With SCAN+rVV10, we obtain for Zn3Ga3Sb2AsS3 (Cm) (remark: doubtful: it includes the strain energy of another functional's geometry) an E_mix (ref. ZnGaAsS and ZnGaSbS, both R3m) of 3.007 meV per atom.